DFT results

CdMgAsCl (P-6m2) by PW91 -> elastic constant C44 18.14 GPa, Poisson's ratio (Hill average) 0.340, longitudinal speed of sound in a polycrystal 4.100 km/s, transverse speed of sound in a polycrystal 2.020 km/s, elastic Debye temperature 226.5 K
MoNbS2Se2 (P3m1) by r²SCAN (remark: doubtful: it includes the strain energy of another functional's geometry) -> formation energy -0.94 eV/atom